Calculated properties

Ag2PTeSe4 (P1); r²SCAN+rVV10; R(450 nm) 37 %; R(550 nm) 37 %; R(633 nm) 37 %; R(650 nm) 37 %
intermetallic LaYMg2 (Fm-3m); r2SCAN; R(450 nm) 52 %; R(550 nm) 57 %; R(633 nm) 55 %; R(650 nm) 55 %
intermetallic Sc5Ru4Ir (P4/mmm); r2SCAN; R(450 nm) 38 %; R(550 nm) 41 %; R(633 nm) 34 %; R(650 nm) 35 %
ordered LaTe0.75S0.25 (Cmmm); r²SCAN+rVV10; R(450 nm) 19 %; R(550 nm) 17 %; R(633 nm) 22 %; R(650 nm) 27 %
intermetallic Ba2Pd6ZnSn (C2/m); r2SCAN; R(450 nm) 54 %; R(550 nm) 52 %; R(633 nm) 51 %; R(650 nm) 51 %
intermetallic ThMg3Rh4 (R-3m); r2SCAN; R(450 nm) 57 %; R(550 nm) 57 %; R(633 nm) 54 %; R(650 nm) 54 %
magnesium zirconium niobium nitride (Mg2ZrNbN4) (P2/m); r2SCAN; R(450 nm) 33 %; R(550 nm) 20 %; R(633 nm) 13 %; R(650 nm) 12 %
ordered LaSb0.5P0.5 (P4/mmm); r²SCAN+rVV10; R(450 nm) 35 %; R(550 nm) 32 %; R(633 nm) 34 %; R(650 nm) 34 %
zirconium aluminum arsenide (Zr4AlAs) (P4/mcc); r2SCAN; R(450 nm) 51 %; R(550 nm) 55 %; R(633 nm) 55 %; R(650 nm) 55 %
SrMgPt2In (I-4m2); r2SCAN; R(450 nm) 47 %; R(550 nm) 48 %; R(633 nm) 54 %; R(650 nm) 54 %
Ba2FeReO6 (I4/mmm); r²SCAN+U; R(450 nm) 17 %; R(550 nm) 16 %; R(633 nm) 11 %; R(650 nm) 10 %
Mg2RhPd2Zn5 (P4/mbm); r2SCAN; R(450 nm) 57 %; R(550 nm) 57 %; R(633 nm) 54 %; R(650 nm) 52 %
intermetallic NbFeAl2 (P4/mmm); r2SCAN; R(450 nm) 50 %; R(550 nm) 48 %; R(633 nm) 51 %; R(650 nm) 50 %
Ru2PdGa4 (I4/mmm); r2SCAN; R(450 nm) 38 %; R(550 nm) 41 %; R(633 nm) 48 %; R(650 nm) 50 %
barium lanthanum silicide (BaLa2Si6) (P6/mmm); r2SCAN; R(450 nm) 43 %; R(550 nm) 56 %; R(633 nm) 62 %; R(650 nm) 63 %
La2SiTe (R-3m); r²SCAN+rVV10; R(450 nm) 36 %; R(550 nm) 33 %; R(633 nm) 29 %; R(650 nm) 30 %